Simulation summary

r2SCAN+rVV10 predicts that an adsorbed Ru monomer on I-modified Pt(111) (¼ ML I) (remark: not checked against measurements; the adatom is metastable, as it's lower once it enters or rearranges the surface; it may sink or react before it hops; functionals disagree on its spin; the slab's magnetism may be an artefact; the added element's arrangement is assumed) has an adatom migration barrier for hopping in the most favourable direction of 0.478 eV.
PBEsol predicts that a W adatom on Ta(100) (remark: the same calculation in r2SCAN+rVV10 missed its lab check on barriers) has an adatom migration barrier for hopping in the most favourable direction of 1.585 eV and an activation energy for adatom exchange with a surface atom of 2.039 eV.
PBEsol gives the Co monomer on Cu(111) with a quarter of the first-layer atoms replaced by Pd (remark: not checked against measurements; the added element's arrangement is assumed) an adatom migration barrier for hopping in the most favourable direction of 0.151 eV.
r2SCAN+rVV10 predicts that a lone Co adatom on 3% biaxially compressed Ag(111) (remark: not checked against measurements) has an adatom migration barrier for hopping in the most favourable direction of 0.039 eV.